Simulation summary

When CH3OH* on Al-terminated Al3Ta(110) is calculated with detailed balance with unit sticking on rev-vdW-DF2 (remark: this method missed its lab check on binding energies), the log10 of the desorption rate constant in s⁻¹ at 200 °C is 8.9, the log10 of the desorption rate constant in s⁻¹ at 300 °C is 10.1 and the log10 of the desorption rate constant in s⁻¹ at 400 °C is 10.9.
We ran detailed balance with unit sticking on rev-vdW-DF2 on Ir(CH2CHCH2)3 on Ir(111) (remark: this method missed its lab check on binding energies) and found that its log10 of the desorption rate constant in s⁻¹ at 200 °C is 3.4, its log10 of the desorption rate constant in s⁻¹ at 300 °C is 5.9 and its log10 of the desorption rate constant in s⁻¹ at 400 °C is 7.7.
We ran detailed balance with unit sticking on optB88-vdW//rev-vdW-DF2 on PhMe adsorbed on Mo(110) (remark: the same calculation in rev-vdW-DF2 missed its lab check on binding energies) and found that its log10 of the desorption rate constant in s⁻¹ at 200 °C is -7.2, its log10 of the desorption rate constant in s⁻¹ at 300 °C is -2.7 and its log10 of the desorption rate constant in s⁻¹ at 400 °C is 0.4.
We ran detailed balance with unit sticking on rev-vdW-DF2 on Ru(C6H6)(chd) adsorbed on Al-terminated RuAl(100) (chd: 1,3-cyclohexadiene) (remark: this method missed its lab check on binding energies) and found that its log10 of the desorption rate constant in s⁻¹ at 200 °C is 11.1, its log10 of the desorption rate constant in s⁻¹ at 300 °C is 12.2 and its log10 of the desorption rate constant in s⁻¹ at 400 °C is 12.8.
When SiCl2I2 on the Si-terminated PtSi(011) surface (axes b < a < c) is calculated with detailed balance with unit sticking on rev-vdW-DF2 (remark: this method missed its lab check on binding energies; a pose with a barely broken bond is lower; some starts fell apart, so it may be short-lived), the log10 of the desorption rate constant in s⁻¹ at 200 °C is 11.7, the log10 of the desorption rate constant in s⁻¹ at 300 °C is 12.5 and the log10 of the desorption rate constant in s⁻¹ at 400 °C is 13.1.
We ran detailed balance with unit sticking on optB88-vdW//rev-vdW-DF2 on HCl adsorbed on Si-terminated tetragonal WSi2(112) (remark: the same calculation in rev-vdW-DF2 missed its lab check on binding energies) and found that its log10 of the desorption rate constant in s⁻¹ at 200 °C is 11.2, its log10 of the desorption rate constant in s⁻¹ at 300 °C is 11.6 and its log10 of the desorption rate constant in s⁻¹ at 400 °C is 11.9.
When adsorbed CH3NH2 on the Ru/Si-terminated (110) surface of CsCl-type RuSi is calculated with detailed balance with unit sticking on rev-vdW-DF2 (remark: this method missed its lab check on binding energies), the log10 of the desorption rate constant in s⁻¹ at 200 °C is 5.3, the log10 of the desorption rate constant in s⁻¹ at 300 °C is 7.3 and the log10 of the desorption rate constant in s⁻¹ at 400 °C is 8.6.
We ran detailed balance with unit sticking on r²SCAN+rVV10//rev-vdW-DF2 on NH2CH2CH2NH2 adsorbed on the Al/Ni-terminated NiAl(110) surface (remark: the same calculation in rev-vdW-DF2 missed its lab check on binding energies) and found that its log10 of the desorption rate constant in s⁻¹ at 200 °C is 1.0, its log10 of the desorption rate constant in s⁻¹ at 300 °C is 3.9 and its log10 of the desorption rate constant in s⁻¹ at 400 °C is 6.0.
We ran detailed balance with unit sticking on optB88-vdW//rev-vdW-DF2 on the Al[CH3CH(CH2)CH3]2Br adsorbate on the Al-terminated Al3Ti(110) slab (remark: the same calculation in rev-vdW-DF2 missed its lab check on binding energies; some starts fell apart, so it may be short-lived) and found that its log10 of the desorption rate constant in s⁻¹ at 200 °C is 4.3, its log10 of the desorption rate constant in s⁻¹ at 300 °C is 6.8 and its log10 of the desorption rate constant in s⁻¹ at 400 °C is 8.6.
We ran detailed balance with unit sticking on rev-vdW-DF2 on CHCOH adsorbed on Ni(111) (remark: this method missed its lab check on binding energies) and found that its log10 of the desorption rate constant in s⁻¹ at 200 °C is -16.4, its log10 of the desorption rate constant in s⁻¹ at 300 °C is -10.4 and its log10 of the desorption rate constant in s⁻¹ at 400 °C is -6.2.
We ran detailed balance with unit sticking on r²SCAN+rVV10//rev-vdW-DF2 on CH2CNH* on Si-terminated TaSi2(10-12) (remark: the same calculation in rev-vdW-DF2 missed its lab check on binding energies) and found that its log10 of the desorption rate constant in s⁻¹ at 200 °C is -8.5, its log10 of the desorption rate constant in s⁻¹ at 300 °C is -3.7 and its log10 of the desorption rate constant in s⁻¹ at 400 °C is -0.4.
When AlI on Cu(111) is calculated with detailed balance with unit sticking on RPBE//rev-vdW-DF2 (remark: the same calculation in rev-vdW-DF2 missed its lab check on binding energies), the log10 of the desorption rate constant in s⁻¹ at 200 °C is -2.5, the log10 of the desorption rate constant in s⁻¹ at 300 °C is 0.7 and the log10 of the desorption rate constant in s⁻¹ at 400 °C is 2.9.